Calculations on a surface Mo atom (bonded to O and 10 Mo, and to N of the adsorbate; 1.0 Å below the adsorbate-free surface's top heavy atom) beside intact adsorbed Ti(NMe2)4 on Mo(110)-(2×1) with 0.5 ML of O in threefold hollow sites (adsorption density 0.89 nm⁻²) with PBEsol ΔSCF on r2SCAN+rVV10 geometries (remark: its lab check passed, but had no case like this; at best metastable, as a reacted form is lower) yield a core-level Mo 3d5/2 binding energy (from the Fermi level, calibrated to one measured line) of 228.16 eV and a core-level Mo 3d5/2 binding-energy shift (relative to the substrate's own line) of 0.26 eV. Calculations on a Mo atom (bonded to O and 4 Cl, and to O of the surface) of intact adsorbed MoOCl4 on clean anatase TiO$_2$(101) (adsorption density 0.86 nm⁻²) with HSE06 ΔSCF on r2SCAN+rVV10 geometries (remark: its lab check passed, but had no case like this; partly dissociated, with a bond stretched by over 18%; its calibration, in a metal, may not carry over; at best metastable, as a reacted form is lower; less sure, as electrons probably drifted into a level that the hole pulls down; functionals disagree widely; less sure for a transition metal in a compound) yield a core-level Mo 3d5/2 binding energy (from the vacuum level of the adsorbate-free surface, calibrated to one measured line) of 239.22 eV. With r2SCAN ΔSCF on r2SCAN+rVV10 geometries, we obtain for a Mo atom (bonded to 6 C) of intact adsorbed Mo(CO)6 on clean MgO(100) (adsorption density 0.71 nm⁻²) (remark: its lab check passed, but had no case like this; its calibration, in a metal, may not carry over; a bond of the surface opens; less sure for a transition metal in a compound) a core-level Mo 3d5/2 binding energy (from the vacuum level of the adsorbate-free surface, calibrated to one measured line) of 232.70 eV.